Relaxed structures from a DFT study of Sb on Si's site next to interstitial N in Si (Fd-3m)

They can include metastable forms and reference structures, such as a clean host or a free molecule. Learned potentials proposed many of the starting structures, and made any amorphous part.

A periodic cell (NSbSi255, charge +2), relaxed in r2SCAN:
257
Lattice="-10.8885 10.8885 10.8885 10.8885 -10.8885 10.8885 10.8885 10.8885 -10.8885" pbc="T T T"
Si 9.535 9.531 -9.521
Si 10.89 8.165 -8.163
Si 9.488 12.225 -6.801
Si 5.441 5.447 -5.441
Si 10.882 5.442 -5.443
Si 8.166 8.163 -5.445
Si 10.881 10.888 -5.45
Si 8.123 13.584 -5.447
Si 4.083 4.09 -4.076
Si 9.512 4.087 -4.083
Si 6.806 6.804 -4.083
Si 12.255 6.803 -4.097
Si 9.527 9.525 -4.087
Si 6.782 12.229 -4.079
Si 4.081 14.964 -4.08
Si 5.436 2.738 -2.702
Si 10.871 2.728 -2.721
Si 2.718 5.446 -2.717
Si 8.158 5.448 -2.712
Si 13.611 5.442 -2.734
Si 5.446 8.162 -2.721
Si 10.905 8.169 -2.741
Si 2.726 10.874 -2.718
Si 8.166 10.886 -2.727
Si 5.436 13.601 -2.718
Si 2.73 16.328 -2.715
Si 9.516 1.36 -1.362
Si 12.257 4.075 -1.377
Si 17.684 4.076 -1.371
Si 4.083 6.806 -1.359
Si 9.56 6.798 -1.387
Si 14.969 6.803 -1.373
Si 6.812 9.522 -1.367
Si 4.08 12.239 -1.357
Si 9.526 12.244 -1.363
Si 1.372 14.965 -1.355
Si 6.786 14.965 -1.352
Si 4.075 1.422 -1.3
Si 1.357 4.094 -1.349
Si 6.795 4.094 -1.338
Si 0.005 0.006 0.002
Si 5.436 0.02 0.016
Si 10.871 0.001 0.006
Si 8.164 2.728 0.006
Si 13.606 2.7 -0.021
Si 19.037 2.712 -0.01
Si 10.908 5.441 -0.011
Si 16.321 5.436 -0.013
Si 5.437 5.472 0.031
Si 2.71 8.153 -0.004
Si 8.227 8.184 -0.041
Si 5.452 10.882 -0.002
Si 2.725 13.601 0.005
Si 0.024 16.324 0.02
Si 5.436 16.336 0.003
Si 2.719 2.812 0.09
Si 9.56 4.069 1.347
Si 14.969 4.067 1.345
Si 1.257 6.832 1.296
Si 6.913 6.789 1.305
Si 9.578 9.532 1.338
Si 4.083 -1.354 1.368
Si 9.512 -1.361 1.365
Si 12.257 1.345 1.353
Si 1.357 1.373 1.372
Si 6.795 1.384 1.373
Si 17.684 1.35 1.354
Si 12.266 6.801 1.351
Si 4.073 9.519 1.35
Si 1.35 12.244 1.355
Si 6.814 12.25 1.354
Si -1.361 14.968 1.361
Si 4.077 14.977 1.357
Si 1.371 17.696 1.373
Si 4.064 4.234 1.513
Si 5.642 8.278 2.61
Si 5.441 -2.719 2.725
Si 10.882 -2.721 2.72
Si 2.718 0.005 2.724
Si 8.158 0.01 2.726
Si 13.611 -0.012 2.721
Si 19.033 -0.02 2.718
Si -0.061 2.684 2.711
Si 10.908 2.711 2.719
Si 16.321 2.709 2.714
Si 5.437 2.753 2.75
Si 8.225 5.439 2.717
Si 13.618 5.437 2.715
Si -0.107 8.177 2.666
Si 10.92 8.17 2.714
Si 2.719 10.88 2.712
Si 8.256 10.936 2.68
Si -0.007 13.604 2.724
Si 5.455 13.625 2.701
Si -2.72 16.328 2.724
Si 2.723 16.33 2.729
Si 2.456 5.549 2.827
N 3.002 6.754 4.031
Si 1.232 9.58 3.999
Si 4.072 12.275 4.044
Si 9.526 -4.084 4.082
Si 1.358 -1.358 4.082
Si 6.806 -1.361 4.082
Si 12.255 -1.376 4.081
Si 17.683 -1.375 4.084
Si 9.56 1.335 4.076
Si 14.969 1.349 4.081
Si 4.083 1.362 4.085
Si 1.256 4.018 4.11
Si 6.913 4.027 4.067
Si 12.266 4.073 4.079
Si 17.671 4.074 4.08
Si -1.407 6.799 4.077
Si 4.701 6.812 4.09
Si 9.577 6.8 4.079
Si 6.957 9.574 4.057
Si -1.398 12.265 4.075
Si 1.352 14.969 4.08
Si -1.362 17.692 4.082
Si 2.306 7.887 5.165
Si 5.557 10.973 5.309
Si 10.89 -5.441 5.443
Si 2.721 -2.721 5.434
Si 8.166 -2.723 5.441
Si 13.61 -2.733 5.446
Si 5.446 0 5.44
Si 10.905 -0.019 5.447
Si 16.32 -0.018 5.444
Si 2.71 2.717 5.431
Si 13.617 2.711 5.445
Si 10.92 5.436 5.448
Si 16.321 5.44 5.445
Si -2.755 8.164 5.442
Si 8.24 8.17 5.448
Si -0.061 10.902 5.445
Si -2.744 13.62 5.45
Si 2.72 13.612 5.438
Si 5.442 16.332 5.432
Si 8.227 2.681 5.462
Si -0.107 5.388 5.456
Si -5.455 10.897 5.454
Si 5.642 5.332 5.556
Sb 4.055 9.338 6.617
Si 9.535 -6.799 6.809
Si 6.795 -4.082 6.791
Si 12.246 -4.085 6.809
Si 4.078 -1.359 6.792
Si 9.527 -1.365 6.803
Si 14.967 -1.375 6.808
Si 12.263 1.345 6.806
Si 1.352 1.362 6.803
Si 6.812 1.355 6.8
Si -1.435 4.044 6.826
Si 4.073 4.072 6.797
Si 9.578 4.059 6.81
Si -4.106 6.806 6.81
Si 12.268 6.805 6.811
Si -1.401 9.526 6.804
Si 9.574 9.538 6.816
Si -6.81 9.552 6.83
Si -4.1 12.26 6.817
Si 1.325 12.262 6.775
Si 6.835 12.261 6.809
Si 4.082 14.972 6.793
Si 1.232 6.721 6.858
Si 6.957 6.779 6.852
Si 8.145 -5.449 8.147
Si 5.432 -2.723 8.149
Si 5.438 13.605 8.147
Si 10.894 -8.165 8.173
Si 10.881 -2.728 8.166
Si 2.726 0.004 8.152
Si 8.166 -0.005 8.164
Si -0.014 2.719 8.16
Si 5.452 2.72 8.16
Si 10.916 2.701 8.176
Si -2.759 5.441 8.177
Si 2.719 5.434 8.158
Si 8.256 5.402 8.215
Si -5.455 8.176 8.175
Si -0.061 8.167 8.18
Si 10.918 8.166 8.178
Si -8.16 10.927 8.205
Si -2.743 10.895 8.173
Si 2.621 10.908 8.186
Si 8.185 10.881 8.159
Si 5.557 8.031 8.251
Si 9.53 -9.525 9.53
Si 9.488 -4.079 9.503
Si 1.375 -1.361 9.512
Si 6.782 -1.358 9.507
Si 12.241 -1.364 9.529
Si 4.08 1.365 9.517
Si 9.526 1.359 9.523
Si 1.35 4.077 9.522
Si 6.814 4.076 9.528
Si -6.808 6.809 9.532
Si -1.398 6.796 9.543
Si -9.514 9.538 9.54
Si -4.1 9.539 9.538
Si 1.325 9.497 9.54
Si 6.835 9.531 9.539
Si 4.094 12.222 9.5
Si 4.072 6.765 9.553
Si 9.573 6.807 9.554
Si 10.827 -5.456 10.85
Si 2.728 -2.721 10.878
Si 8.123 -2.726 10.862
Si 0.028 0.009 10.868
Si 5.436 0.004 10.879
Si 10.875 -0.006 10.886
Si -2.72 2.724 10.881
Si 2.725 2.727 10.88
Si 8.168 2.714 10.891
Si -0.007 5.446 10.882
Si 5.455 5.423 10.903
Si -8.161 8.17 10.898
Si -2.744 8.172 10.899
Si 2.72 8.16 10.89
Si 8.186 8.156 10.898
Si 5.438 10.869 10.883
Si 9.496 -6.812 12.243
Si 6.783 -4.087 12.24
Si 4.081 -1.358 12.242
Si 9.454 -1.34 12.211
Si 1.372 1.367 12.243
Si 6.786 1.37 12.244
Si -1.361 4.083 12.246
Si 1.352 6.802 12.248
Si 4.077 4.079 12.255
Si -4.094 6.804 12.256
Si 6.81 6.801 12.252
Si 4.082 9.515 12.25
Si 8.134 -5.454 13.601
Si 5.432 -2.722 13.606
Si 2.73 0.006 13.606
Si 8.13 0.01 13.608
Si 0.024 2.742 13.602
Si 5.436 2.725 13.614
Si -2.72 5.446 13.606
Si 2.723 5.451 13.608
Si 5.442 8.154 13.61
Si 4.08 -4.082 14.973
Si 1.38 -1.356 14.972
Si 6.782 -1.356 14.972
Si -1.316 1.388 14.974
Si 4.08 1.366 14.976
Si -4.078 4.085 14.968
Si 1.371 4.095 14.974
Si 6.795 4.09 14.971
Si -6.807 6.806 14.968
Si 4.082 6.802 14.972
Si 2.731 -2.711 16.344
Si 0.03 0.012 16.333
Si -2.702 2.732 16.323
Si 2.727 2.731 16.336
Si 1.374 1.374 17.704

A periodic cell (NSbSi255, charge +1, net moment 1 μB), relaxed in r2SCAN:
257
Lattice="-10.8885 10.8885 10.8885 10.8885 -10.8885 10.8885 10.8885 10.8885 -10.8885" pbc="T T T"
Si 9.53 9.53 -9.525
Si 10.888 8.165 -8.165
Si 9.49 12.226 -6.803
Si 5.442 5.447 -5.44
Si 10.882 5.441 -5.443
Si 8.166 8.163 -5.444
Si 10.883 10.89 -5.449
Si 8.122 13.582 -5.447
Si 4.082 4.09 -4.075
Si 9.51 4.089 -4.08
Si 6.805 6.805 -4.08
Si 12.258 6.803 -4.101
Si 4.078 9.511 -4.079
Si 9.529 9.526 -4.087
Si 6.781 12.227 -4.079
Si 4.081 14.963 -4.08
Si 5.437 2.737 -2.702
Si 10.871 2.728 -2.723
Si 2.717 5.445 -2.714
Si 8.157 5.45 -2.71
Si 13.611 5.441 -2.734
Si 5.445 8.161 -2.717
Si 10.909 8.168 -2.744
Si 2.727 10.874 -2.715
Si 8.165 10.884 -2.726
Si 5.436 13.6 -2.717
Si 2.728 16.328 -2.716
Si 9.517 1.361 -1.361
Si 20.414 1.36 -1.362
Si 12.255 4.076 -1.374
Si 17.682 4.074 -1.373
Si 4.082 6.804 -1.354
Si 9.564 6.802 -1.389
Si 14.968 6.803 -1.373
Si 1.357 9.521 -1.355
Si 6.814 9.519 -1.363
Si 4.085 12.236 -1.353
Si 9.527 12.244 -1.364
Si 1.372 14.963 -1.354
Si 6.787 14.967 -1.352
Si 4.073 1.421 -1.301
Si 1.355 4.091 -1.348
Si 6.792 4.095 -1.336
Si 0.003 0.005 0.001
Si 5.437 0.02 0.015
Si 10.871 -0.001 0.006
Si 8.164 2.728 0.006
Si 13.609 2.709 -0.013
Si 19.036 2.711 -0.011
Si 10.906 5.441 -0.01
Si 16.32 5.435 -0.012
Si 5.434 5.466 0.035
Si 2.712 8.151 0.006
Si 8.228 8.175 -0.04
Si 5.452 10.876 0.004
Si 2.725 13.599 0.006
Si 0.029 16.324 0.025
Si 5.435 16.335 0.004
Si 2.722 2.811 0.089
Si 1.259 6.823 1.305
Si 6.9 6.796 1.304
Si 9.575 9.531 1.337
Si 4.082 -1.353 1.368
Si 9.51 -1.358 1.367
Si 12.255 1.348 1.354
Si 17.682 1.349 1.353
Si 1.355 1.373 1.369
Si 6.792 1.386 1.373
Si 9.554 4.074 1.352
Si 14.967 4.074 1.352
Si 12.263 6.802 1.353
Si 4.088 9.507 1.364
Si 1.353 12.238 1.358
Si 6.818 12.247 1.356
Si -1.359 14.967 1.362
Si 4.077 14.974 1.358
Si 1.375 17.695 1.377
Si 4.05 4.234 1.512
Si 5.648 8.257 2.62
Si 5.442 -2.718 2.725
Si 10.882 -2.721 2.719
Si 2.717 0.008 2.724
Si 8.157 0.012 2.728
Si 13.611 -0.012 2.719
Si 19.034 -0.019 2.718
Si -0.059 2.686 2.711
Si 10.906 2.712 2.719
Si 16.32 2.709 2.714
Si 5.434 2.757 2.744
Si 8.211 5.438 2.716
Si 13.616 5.442 2.72
Si -0.108 8.178 2.66
Si 10.914 8.169 2.715
Si 2.72 10.87 2.714
Si 8.266 10.943 2.685
Si -0.005 13.601 2.725
Si 5.453 13.62 2.702
Si -2.721 16.328 2.723
Si 2.725 16.328 2.732
Si 2.482 5.553 2.831
N 3.009 6.748 4.026
Si 1.226 9.574 3.999
Si 6.954 9.574 4.032
Si 4.072 12.268 4.047
Si 1.357 -1.357 4.079
Si 6.805 -1.358 4.083
Si 12.258 -1.379 4.081
Si 17.684 -1.375 4.084
Si 9.564 1.333 4.08
Si 14.968 1.348 4.081
Si 4.082 1.368 4.083
Si 1.259 4.027 4.101
Si 6.9 4.026 4.074
Si 12.263 4.074 4.08
Si 17.671 4.073 4.079
Si -1.404 6.799 4.077
Si 9.566 6.8 4.078
Si -1.394 12.263 4.079
Si 1.353 14.967 4.083
Si -1.363 17.692 4.082
Si 4.7 7.012 4.289
Si 2.299 7.872 5.15
Si 5.55 10.952 5.305
Si 10.888 -5.443 5.443
Si 2.722 -2.72 5.43
Si 8.166 -2.722 5.441
Si 13.611 -2.736 5.447
Si 5.445 0.005 5.439
Si 10.909 -0.023 5.446
Si 16.318 -0.019 5.444
Si 2.712 2.728 5.43
Si 13.615 2.711 5.445
Si 10.914 5.437 5.447
Si 16.321 5.44 5.445
Si -2.752 8.164 5.442
Si 8.222 8.167 5.446
Si -0.055 10.901 5.449
Si -2.743 13.62 5.45
Si 2.719 13.607 5.44
Si 5.443 16.33 5.434
Si 8.228 2.682 5.453
Si 5.648 5.343 5.535
Si -0.108 5.381 5.456
Si -5.454 10.896 5.453
Sb 4.029 9.309 6.587
Si 9.53 -6.803 6.808
Si 6.795 -4.083 6.791
Si 12.245 -4.087 6.81
Si 4.078 -1.357 6.789
Si 9.529 -1.365 6.804
Si 12.265 1.343 6.807
Si 1.357 1.367 6.799
Si 6.814 1.359 6.797
Si -1.436 4.042 6.826
Si 4.088 4.086 6.785
Si 9.575 4.059 6.81
Si -4.105 6.806 6.81
Si 12.264 6.804 6.81
Si -1.399 9.527 6.805
Si 9.564 9.531 6.809
Si -6.811 9.552 6.83
Si 6.822 12.25 6.804
Si -4.1 12.26 6.817
Si 1.33 12.259 6.787
Si 4.082 14.969 6.794
Si 1.226 6.721 6.852
Si 6.954 6.754 6.853
Si 8.145 -5.449 8.148
Si 5.43 -2.722 8.147
Si 2.72 5.435 8.148
Si 5.437 13.602 8.149
Si 10.892 -8.166 8.172
Si 10.883 -2.727 8.169
Si 2.727 0.007 8.152
Si 8.165 -0.004 8.162
Si -0.013 2.719 8.159
Si 5.452 2.726 8.154
Si 10.915 2.702 8.173
Si -2.756 5.442 8.177
Si 8.266 5.407 8.221
Si 5.55 8.027 8.23
Si -5.454 8.175 8.174
Si -0.055 8.171 8.18
Si 10.914 8.168 8.176
Si -8.16 10.927 8.205
Si -2.742 10.895 8.173
Si 2.639 10.914 8.193
Si 8.18 10.878 8.156
Si 9.49 -4.081 9.504
Si 1.376 -1.359 9.51
Si 6.781 -1.358 9.505
Si 4.085 1.368 9.514
Si 9.527 1.358 9.522
Si 1.353 4.08 9.516
Si 6.818 4.078 9.526
Si -6.809 6.809 9.532
Si -1.394 6.801 9.541
Si 4.072 6.769 9.546
Si -9.516 9.537 9.538
Si -4.1 9.538 9.538
Si 1.33 9.509 9.538
Si 6.822 9.526 9.528
Si 4.087 12.233 9.511
Si 9.579 6.806 9.561
Si 10.83 -5.455 10.853
Si 2.727 -2.721 10.878
Si 8.122 -2.725 10.86
Si 0.027 0.007 10.868
Si 5.437 0.005 10.878
Si 10.875 -0.007 10.885
Si -2.72 2.724 10.881
Si 2.725 2.727 10.877
Si 8.168 2.715 10.89
Si -0.005 5.447 10.879
Si 5.453 5.423 10.898
Si -8.162 8.17 10.898
Si -2.743 8.172 10.898
Si 2.719 8.162 10.885
Si 8.18 8.157 10.892
Si 5.437 10.871 10.88
Si 9.496 -6.814 12.241
Si 6.783 -4.088 12.24
Si 4.081 -1.358 12.241
Si 9.452 -1.341 12.209
Si 1.372 1.368 12.241
Si 6.787 1.37 12.245
Si -1.359 4.084 12.245
Si 1.353 6.805 12.245
Si 6.809 6.8 12.248
Si 4.082 9.516 12.247
Si 4.077 4.08 12.252
Si -4.093 6.804 12.255
Si 8.136 -5.454 13.601
Si 5.433 -2.722 13.606
Si 2.728 0.006 13.606
Si 8.132 0.011 13.609
Si 0.029 2.747 13.602
Si 5.435 2.726 13.614
Si -2.721 5.445 13.606
Si 2.725 5.454 13.607
Si 5.443 8.155 13.608
Si 4.079 -4.079 14.976
Si 1.376 -1.357 14.971
Si 6.784 -1.357 14.972
Si -1.31 1.394 14.972
Si 4.08 1.365 14.976
Si -4.08 4.082 14.967
Si 1.375 4.099 14.973
Si 6.796 4.089 14.971
Si -6.803 6.806 14.969
Si -1.363 6.804 14.97
Si 4.085 6.802 14.972
Si 2.729 -2.709 16.346
Si 0.026 0.01 16.334
Si -2.708 2.725 16.324
Si 2.726 2.731 16.337
Si 1.372 1.372 17.704

A periodic cell (NSbSi255), relaxed in r2SCAN:
257
Lattice="-10.8885 10.8885 10.8885 10.8885 -10.8885 10.8885 10.8885 10.8885 -10.8885" pbc="T T T"
Si 12.247 9.514 -6.818
Si 9.522 12.244 -6.808
Si 13.607 8.142 -5.467
Si 10.885 10.873 -5.461
Si 5.488 5.438 -5.378
Si 8.169 8.16 -5.439
Si 5.448 10.884 -5.443
Si 8.162 13.611 -5.449
Si 4.088 4.078 -4.056
Si 12.248 6.8 -4.086
Si 9.53 9.524 -4.084
Si 6.809 12.248 -4.084
Si 4.09 14.972 -4.081
Si 6.836 6.809 -4.041
Si 4.095 9.57 -4.026
Si 5.448 2.718 -2.705
Si 2.722 5.444 -2.705
Si 8.187 5.445 -2.696
Si 13.611 5.441 -2.724
Si 5.453 8.172 -2.703
Si 10.891 8.164 -2.721
Si 2.721 10.917 -2.69
Si 8.169 10.886 -2.722
Si 5.452 13.612 -2.719
Si 2.724 16.332 -2.724
Si 4.079 1.357 -1.352
Si 20.411 1.353 -1.35
Si 1.356 4.081 -1.352
Si 6.808 4.086 -1.352
Si 12.248 4.081 -1.366
Si 4.084 6.81 -1.352
Si 14.968 6.803 -1.36
Si 6.813 9.531 -1.35
Si 1.362 14.975 -1.36
Si 17.675 4.076 -1.342
Si 9.544 6.806 -1.345
Si 1.362 9.534 -1.348
Si 4.09 12.268 -1.342
Si 1.36 20.399 -1.345
Si 5.44 -0.001 0.003
Si 2.717 2.722 0.005
Si 8.167 2.726 0.003
Si 13.61 2.718 -0.005
Si 19.05 2.717 0.007
Si -0.004 5.444 0.007
Si 5.444 5.449 0.005
Si 10.903 5.444 0.008
Si 16.323 5.445 0.008
Si 2.722 8.17 0.007
Si 8.174 8.169 0.006
Si -0.001 10.89 0.005
Si 5.449 10.893 0.007
Si 2.721 13.619 0.008
Si 2.722 19.04 0.008
Si -0.003 21.768 0.006
Si 9.356 -1.19 1.275
Si 1.356 1.357 1.362
Si 6.756 1.41 1.358
Si 12.248 1.358 1.357
Si 17.691 1.352 1.364
Si -1.365 4.081 1.364
Si 4.057 4.109 1.361
Si 9.533 4.085 1.36
Si 14.968 4.08 1.36
Si 1.344 6.822 1.364
Si 6.808 6.809 1.362
Si 12.262 6.807 1.364
Si 4.085 9.531 1.364
Si 9.535 9.533 1.36
Si 1.36 12.253 1.365
Si 6.814 12.251 1.364
Si 4.086 14.974 1.36
Si 1.359 17.681 1.364
Si 2.719 -0.006 2.718
Si 13.633 0.013 2.716
Si 19.049 -0.01 2.725
Si 8.089 0.077 2.737
Si -0.005 2.719 2.722
Si 10.897 2.725 2.717
Si 16.338 2.726 2.719
Si 5.409 2.756 2.719
Si -2.722 5.447 2.723
Si 8.171 5.447 2.718
Si 13.624 5.446 2.723
Si 2.702 5.463 2.723
Si -0.017 8.183 2.722
Si 5.447 8.17 2.722
Si 10.896 8.171 2.714
Si 2.718 10.888 2.723
Si 8.176 10.893 2.725
Si -0.005 13.609 2.724
Si 5.44 13.605 2.719
Si 2.719 16.319 2.723
Si -0.005 19.046 2.714
Si 9.464 -4.146 4.144
Si 6.794 -1.365 4.076
Si 17.69 -1.379 4.083
Si 12.312 -1.299 4.144
Si 4.078 1.36 4.073
Si 9.531 1.371 4.076
Si 14.986 1.369 4.084
Si 1.355 4.084 4.08
Si 6.806 4.087 4.073
Si 12.267 4.082 4.073
Si -1.365 6.811 4.083
Si 4.082 6.81 4.08
Si 9.54 6.807 4.071
Si 1.355 9.53 4.083
Si 6.81 9.532 4.08
Si 4.08 12.248 4.08
Si -1.372 12.254 4.083
Si 1.358 14.963 4.089
Si 6.797 14.956 4.084
Si -1.364 17.691 4.079
Si 4.084 17.675 4.073
Si 15.036 -4.016 4.25
Si 5.438 -0.008 5.432
Si 2.72 2.718 5.433
Si 8.174 2.727 5.432
Si 13.618 2.723 5.445
Si -5.435 5.446 5.45
Si -0.003 5.447 5.44
Si 5.448 5.446 5.433
Si 10.912 5.447 5.422
Si -2.724 8.173 5.444
Si 2.719 8.169 5.44
Si 8.181 8.169 5.427
Si -0.007 10.89 5.444
Si 5.443 10.892 5.44
Si -2.741 13.619 5.432
Si 2.72 13.601 5.45
Si -0.003 16.334 5.439
Si 5.443 16.324 5.445
Si 10.841 -5.456 5.535
Si 8.15 -2.717 5.458
Si 13.622 -2.675 5.535
Si 10.883 0.016 5.458
Si 6.793 -4.088 6.815
Si 12.242 -4.076 6.839
Si 4.082 -1.395 6.77
Si 9.531 -1.365 6.809
Si 1.359 1.341 6.776
Si 6.817 1.349 6.778
Si 12.254 1.373 6.815
Si -1.367 4.085 6.797
Si 4.09 4.076 6.787
Si 9.56 4.084 6.77
Si -4.074 6.807 6.813
Si 1.367 6.799 6.801
Si 6.825 6.806 6.776
Si 12.254 6.806 6.803
Si -1.36 9.526 6.808
Si 4.081 9.532 6.797
Si 9.53 9.524 6.805
Si 1.358 12.24 6.813
Si 6.806 12.245 6.805
Si -4.089 12.255 6.802
Si -1.372 14.98 6.792
Si 4.082 14.964 6.808
Si 9.484 -6.818 6.862
Si 2.717 -0.049 8.109
Si -0.007 2.697 8.124
Si 5.461 2.705 8.128
Si 8.215 5.448 8.109
Si -5.458 8.171 8.147
Si 5.468 8.173 8.124
Si -0.005 13.624 8.147
Si 10.882 -8.176 8.186
Si 8.137 -5.444 8.198
Si 5.436 -2.725 8.166
Si 10.882 -2.716 8.188
Si 8.168 -0.002 8.16
Si 10.89 2.73 8.166
Si 2.733 5.433 8.152
Si -2.705 5.451 8.182
Si 0.007 8.159 8.164
Si 10.891 8.163 8.167
Si -8.167 10.867 8.193
Si -2.726 10.892 8.159
Si 2.714 10.871 8.182
Si 8.168 10.885 8.167
Si 5.442 13.602 8.17
Si 4.11 1.277 9.433
Si 6.889 4.055 9.433
Si 9.52 -4.085 9.54
Si 1.364 -1.362 9.523
Si 6.812 -1.369 9.523
Si -1.356 1.36 9.521
Si 9.535 1.354 9.523
Si 1.366 4.027 9.471
Si -4.071 4.084 9.531
Si -6.804 6.806 9.523
Si 4.139 6.8 9.471
Si 9.528 6.802 9.523
Si -4.104 9.53 9.504
Si 6.805 9.521 9.521
Si 4.082 12.237 9.531
Si -1.364 12.27 9.504
Si -1.326 6.805 9.551
Si 1.361 9.492 9.551
Si 2.743 2.604 10.752
Si 5.562 5.422 10.752
Si 2.724 -2.721 10.886
Si 8.164 -2.722 10.894
Si 0.007 0.007 10.888
Si 5.45 -0.009 10.876
Si -2.71 2.721 10.892
Si 8.175 2.716 10.876
Si -5.44 5.445 10.884
Si 0.036 5.386 10.869
Si 10.886 5.441 10.886
Si 2.78 8.13 10.869
Si -2.748 8.174 10.86
Si 8.159 8.159 10.888
Si -0.009 10.913 10.86
Si 5.445 10.875 10.892
Si 4.14 4.026 11.942
Si 1.751 6.415 12.095
Si 4.087 -1.36 12.245
Si 1.387 1.366 12.236
Si 6.769 1.397 12.241
Si 9.526 4.078 12.245
Si -4.081 6.807 12.245
Si 6.8 6.778 12.236
Si -6.808 9.522 12.248
Si 9.521 9.52 12.248
Si 6.802 -4.082 12.253
Si 9.508 -1.342 12.252
Si -1.341 4.078 12.256
Si 4.088 9.507 12.256
N 2.987 5.179 12.467
Sb 0.029 8.136 13.422
Si 5.445 -2.718 13.613
Si 2.726 0.001 13.606
Si 8.14 0.026 13.603
Si 0.029 2.728 13.616
Si 5.375 2.791 13.569
Si -2.736 5.422 13.604
Si 8.165 5.44 13.606
Si 5.437 8.136 13.616
Si -5.448 8.158 13.606
Si 2.527 5.639 14.079
Si 6.806 -6.803 14.969
Si 4.091 -4.081 14.977
Si 1.363 -1.359 14.968
Si 6.801 -1.35 14.971
Si -1.343 1.364 14.971
Si 4.072 1.384 14.957
Si 6.782 4.094 14.957
Si 1.293 4.018 15.139
Si 2.721 -2.72 16.328
Si 0.006 -0.003 16.338
Si 5.435 0.018 16.32
Si -2.719 2.718 16.334
Si 2.728 2.677 16.399
Si 4.074 -1.351 17.68
Si 1.357 1.329 17.736
